{"compound": "aqueous [Ru(HSO4)(H2O)5]⁺", "system": "octahedral, singlet, ligand bound by 1 sulfuryl O, protonated at sulfuryl O; ligand, in any protonation state: sulfate", "method": "B3LYP-D4/C-PCM with no outer waters", "highest ν_harm [cm^-1]": 3801}